First-principles data

With r2SCAN ΔSCF, we obtain for S on Ge's site next to interstitial F in diamond-cubic Ge (Fd-3m) (at the measured lattice, charge -1, atom: S with 2 Ge at 2.28 Å and 1 F at 2.78 Å, part of the defect) (remark: such values missed their lab check, which had only other elements; one k-point can split like atoms by about 0.3 eV) a S 2p XPS chemical shift vs. S on the Ge site (q = 0) of -1.00 eV, an initial-state S 2p binding-energy shift with respect to the S_Ge defect with charge 0 of -1.14 eV and a final-state contribution to the S 2p core-level shift relative to S on the Ge site in charge state 0 of 0.14 eV.